Simulation summary

According to optB88-vdW//r²SCAN+rVV10, the reaction O-[C6H12BO2]* + HfCl4 → O-HfCl3* + [C6H12BO2]Cl at a full inhibitor layer of pinacolborane (bound by HBpin + H* → BC6H12O2* + H2; 3.3 per nm²) on amorphous HfO2 with 6.7 OH per nm² (1.19 nm² cell) (remark: not checked against measurements; a surface atom is drawn up, over an unknown barrier; an unconfirmed saddle; includes a rearrangement of the surface; one patch of a glass that a learned potential made; other bonds change too; the top may be a constrained point on the way into the layer) has a ΔE_TS (vs. separated reactants) of 0.97 eV and a reaction barrier from the adsorbed state of 1.56 eV. At the optB88-vdW//r²SCAN+rVV10 level, the reaction [C7H15F3NSi]* + MoCl5 → Cl* + [C7H15F3NSi]MoCl4* at a full inhibitor layer of (dimethylamino)dimethyl(3,3,3-trifluoropropyl)silane (bound by SiMe2(C2H4CF3)(NMe2) → SiC7H15NF3* + ½ H2; 2.0 per nm²) on clean Mo(110) (1.54 nm² supercell) (remark: not checked against measurements; the top may be a constrained point on the way into the layer) shows a ΔE_TS (vs. separated reactants) of -1.40 eV. According to rev-vdW-DF2//r²SCAN+rVV10, the reaction AlH3(NMe3) → AlH2(NMe3)* + H* (AlH3(NMe3) = trihydrido(trimethylamine)aluminium) at a full inhibitor layer of aniline (bound by aniline → C6H6N* + ½ H2; 5.4 per nm²) on clean Cu(111) (1.48 nm² supercell) (remark: not checked against measurements; a lower path may exist; from a constrained structure, not a true saddle) has a ΔE_TS (vs. separated reactants) of 3.51 eV and a reaction barrier from the adsorbed state of 3.82 eV. At the optB88-vdW//r²SCAN+rVV10 level, the reaction Ta(NtBu)(NMe2)3 → Ta(NtBu)(NMe2)2* + NMe2* (Ta(NtBu)(NMe2)3 = (tert-butylimido)tris(dimethylamido)tantalum) at a full inhibitor layer of butanethiol (bound by BuSH → C4H9S* + ½ H2; 5.7 per nm²), less one molecule per cell, on clean Ru(0001) (1.57 nm² supercell) (remark: not checked against measurements; a structure isn't fully relaxed; from a constrained structure, not a true saddle) shows a ΔE_TS (vs. separated reactants) of 4.39 eV, a reaction barrier from the adsorbed state of 5.42 eV and a transition-state energy difference between the inhibited and uninhibited surfaces (inhibited − uninhibited, each at its best site) of 7.33 eV. According to optB88-vdW//r²SCAN+rVV10, the reaction MoCl5 → MoCl4* + Cl* at a full inhibitor layer of acetylacetone (enol) (bound by Hacac + OH* → C5H7O2* + H2O; 2.5 per nm²) on model ruthenium native oxide, disordered RuO₂ on Ru(0001), OH density 3.8 per nm² (1.57 nm² supercell) (remark: not checked against measurements; its electronic state is in doubt; one patch of a glass that a learned potential made) has a ΔE_TS (vs. separated reactants) of -1.18 eV, a reaction barrier from the adsorbed state of 0.65 eV, a transition-state energy difference between the inhibited and uninhibited surfaces (inhibited − uninhibited, each at its best site) of 0.81 eV and a ΔE_rxn (separated reactants → adsorbed products) of -2.24 eV. At the r²SCAN+rVV10 level, the reaction Al(iBu)3 → Al(iBu)2* + iBu* (Al(iBu)3 = triisobutylaluminium) at a full inhibitor layer of aniline (bound by aniline → C6H6N* + ½ H2; 2.7 per nm²), less one molecule per cell, on clean W(110) (1.48 nm² supercell) (remark: not checked against measurements; from a constrained structure, not a true saddle) shows a ΔE_TS (vs. separated reactants) of -1.29 eV, a reaction barrier from the adsorbed state of 0.59 eV and a transition-state energy difference between the inhibited and uninhibited surfaces (inhibited − uninhibited, each at its best site) of 1.74 eV. According to optB88-vdW//r²SCAN+rVV10, the reaction RuCpEt(CO)2 → Ru(C5H5)Et(CO)* + CO* (RuCpEt(CO)2 = dicarbonyl(cyclopentadienyl)(ethyl)ruthenium) at a full inhibitor layer of bis(dimethylamino)dimethylsilane (bound by SiMe2(NMe2)2 → SiC4H12N* + C2H6N*; 1.1 per nm²) on bare TiN(100) (1.78 nm² cell) (remark: not checked against measurements; from a constrained structure, not a true saddle) has a ΔE_TS (vs. separated reactants) of 0.41 eV and a transition-state energy difference between the inhibited and uninhibited surfaces (inhibited − uninhibited, each at its best site) of 0.91 eV. At the HSE06-D3(BJ)//r²SCAN+rVV10 level, the reaction O-H* + Ru(tmm)(CO)3 → O-Ru(CO)3(tmm·H)* (Ru(tmm)(CO)3 = tricarbonyl(trimethylenemethane)ruthenium) at a full inhibitor layer of pyridine (bound by pyridine → C5H4N* + H*; 2.0 per nm²), less one molecule per cell, on a-MoO₃ with 4.1 OH/nm² (Mo native oxide model) (1.46 nm² supercell) (remark: not checked against measurements; a structure isn't fully relaxed; from a constrained structure, not a true saddle; one patch of a glass that a learned potential made) shows a ΔE_TS (vs. separated reactants) of 0.18 eV, a reaction barrier from the adsorbed state of 0.97 eV and a transition-state energy difference between the inhibited and uninhibited surfaces (inhibited − uninhibited, each at its best site) of 0.20 eV. At the HSE06-D3(BJ)//r²SCAN+rVV10 level, the reaction Mo(MeCp)(CO)2(NO) → Mo(MeCp)(CO)(NO)* + CO (Mo(MeCp)(CO)2(NO) = dicarbonyl(methylcyclopentadienyl)(nitrosyl)molybdenum) at a full inhibitor layer of bis(dimethylamino)dimethylsilane (bound by SiMe2(NMe2)2 + H* → SiC4H12N* + C2H7N; 2.1 per nm²) on a-SiO₂ with an OH site density of 4.1 sites/nm² (1.45 nm² supercell) (remark: not checked against measurements; an unconfirmed saddle; one patch of a glass that a learned potential made; the slab has a lower form) shows a ΔE_TS (vs. separated reactants) of 1.57 eV, a reaction barrier from the adsorbed state of 2.39 eV and a transition-state energy difference between the inhibited and uninhibited surfaces (inhibited − uninhibited, each at its best site) of 0.78 eV. At the r²SCAN+rVV10 level, the reaction CoCp2 → Co(C5H5)* + C5H5* (CoCp2 = bis(cyclopentadienyl)cobalt) at a full inhibitor layer of butanethiol (bound by BuSH → C4H9S* + ½ H2; 6.1 per nm²), less one molecule per cell, on clean Co(0001) (1.47 nm² supercell) (remark: not checked against measurements; a surface atom is drawn up, over an unknown barrier; from a constrained structure, not a true saddle; the inhibitors move aside, over an unknown barrier) shows a ΔE_TS (vs. separated reactants) of 3.54 eV, a reaction barrier from the adsorbed state of 4.07 eV and a transition-state energy difference between the inhibited and uninhibited surfaces (inhibited − uninhibited, each at its best site) of 4.72 eV. At the optB88-vdW//r²SCAN+rVV10 level, the reaction MoCl5 → MoCl4* + Cl* at a full inhibitor layer of ethanol (bound by EtOH + OH* → C2H5O* + H2O; 3.4 per nm²) on native oxide of tungsten, modeled as amorphous WO₃ with 4.1 OH per nm² (1.46 nm² supercell) (remark: not checked against measurements; one patch of a glass that a learned potential made) shows a ΔE_TS (vs. separated reactants) of -0.96 eV, a reaction barrier from the adsorbed state of 0.18 eV, a transition-state energy difference between the inhibited and uninhibited surfaces (inhibited − uninhibited, each at its best site) of -0.14 eV and a ΔE_rxn (separated reactants → adsorbed products) of -1.22 eV. At the r²SCAN+rVV10 level, the reaction Mo(CO)6 → Mo(CO)5* + CO* on bare Si-Co-Si-terminated CoSi₂(111) surface (1.10 nm² supercell) (remark: this method missed its lab check on barriers; a higher saddle may lie on the way; other bonds change too) shows a ΔE_TS (vs. separated reactants) of -0.80 eV. According to optB88-vdW//r²SCAN+rVV10, the reaction Hf(NMe2)4 → Hf(NMe2)3* + NMe2* (Hf(NMe2)4 = tetrakis(dimethylamido)hafnium) at a full inhibitor layer of aniline (bound by aniline → C6H6N* + ½ H2; 3.0 per nm²) on clean Rh(111) (0.99 nm² supercell) (remark: not checked against measurements; an unconfirmed saddle; its electronic state is in doubt; r2SCAN+rVV10's magnetism here may be an artefact; the inhibitors move aside, over an unknown barrier) has a ΔE_TS (vs. separated reactants) of 0.30 eV, a reaction barrier from the adsorbed state of 1.63 eV and a transition-state energy difference between the inhibited and uninhibited surfaces (inhibited − uninhibited, each at its best site) of 2.84 eV. At the r²SCAN+rVV10 level, the reaction [C6H6N]* + Ru(EtCp)2 → EtCp* + [C6H6N]Ru(EtCp) (Ru(EtCp)2 = bis(ethylcyclopentadienyl)ruthenium) at a full inhibitor layer of aniline (bound by aniline + OH* → C6H6N* + H2O; 3.3 per nm²) on hydroxylated h-La₂O₃(0001) with 10.0 OH nm⁻² (1.20 nm² supercell) (remark: not checked against measurements; from a constrained structure, not a true saddle; the slab has a lower form; the surface has many forms, and lower ones may exist) shows a ΔE_TS (vs. separated reactants) of 4.86 eV and a reaction barrier from the adsorbed state of 5.65 eV. At the rev-vdW-DF2//r²SCAN+rVV10 level, the reaction [C4H9S]* + Ru(EtCp)2 → EtCp* + [C4H9S]Ru(EtCp) (Ru(EtCp)2 = bis(ethylcyclopentadienyl)ruthenium) at a full inhibitor layer of butanethiol (bound by BuSH → C4H9S* + H*; 4.4 per nm²) on bare NiSi(010), in the setting Pnma, whose b is the shortest axis (1.13 nm² cell) (remark: not checked against measurements; from a constrained structure, not a true saddle; the slab has a lower form) shows a ΔE_TS (vs. separated reactants) of 4.76 eV and a reaction barrier from the adsorbed state of 5.46 eV. At the HSE06-D3(BJ)//r²SCAN+rVV10 level, the reaction O-H* + WOCl4 → O-WOCl3* + HCl at a full inhibitor layer of aniline (bound by aniline + OH* → C6H6N* + H2O; 4.5 per nm²) on a-Al₂O₃ with an OH site density of 7.2 sites/nm² (1.11 nm² supercell) (remark: not checked against measurements; from a constrained structure, not a true saddle; its electronic state is in doubt; one patch of a glass that a learned potential made; the slab has a lower form) shows a ΔE_TS (vs. separated reactants) of 3.35 eV, a reaction barrier from the adsorbed state of 3.90 eV and a transition-state energy difference between the inhibited and uninhibited surfaces (inhibited − uninhibited, each at its best site) of 4.85 eV. At the optB88-vdW//r²SCAN+rVV10 level, the reaction O-[C3H9Si]* + MoO2Cl2 → O-MoO2Cl* + [C3H9Si]Cl at a full inhibitor layer of (dimethylamino)trimethylsilane (bound by SiMe3(NMe2) + H* → SiC3H9* + C2H7N; 2.3 per nm²) on hydroxylated rutile-type SnO₂(110) with 4.7 μ1-OH and 4.7 μ2-OH per nm² (1.29 nm² supercell) (remark: not checked against measurements; an unconfirmed saddle; sensitive to the slab's thickness) shows a ΔE_TS (vs. separated reactants) of 1.92 eV and a reaction barrier from the adsorbed state of 2.32 eV. At the ωB97M-V//r²SCAN+rVV10 level, the reaction Mo(cht)(CO)3 → Mo(cht)(CO)2* + CO (Mo(cht)(CO)3 = tricarbonyl(cycloheptatriene)molybdenum) on hydroxylated m-ZrO₂(-111) slab carrying 4.5 bridging OH per nm² (1.33 nm² supercell) (remark: r2SCAN+rVV10 missed its lab check on barriers; the saddle may be that of another motion) shows a ΔE_TS (vs. separated reactants) of 0.78 eV. At the optB88-vdW//r²SCAN+rVV10 level, the reaction O-H* + MoO2(acac)2 → O-MoO(OH)(acac)2* (MoO2(acac)2 = bis(acetylacetonato)dioxomolybdenum) on Cu2O(100) with 5.6 bridging OH per nm² (a model of copper's native oxide) (1.43 nm² cell) (remark: r2SCAN+rVV10 missed its lab check on barriers; a higher saddle may lie on the way; an unconfirmed saddle) shows a ΔE_TS (vs. separated reactants) of -0.23 eV.